- low-density a-InGaZnO₄ model with ρ = 5.24 g·cm⁻³, Zn atom (bonded to 5 O; 3.61 Å from the defect) at interstitial H (charge -1; as H on metal; nearest metals In at 1.8 Å, In at 2.9 Å, Zn at 3.3 Å, In at 3.4 Å and Zn at 3.5 Å): HSE06 on r2SCAN geometries (remark: such values missed their lab check; a learned potential made the glass; usually not the lowest form at this charge) ⁶⁷Zn C_Q 24.5 MHz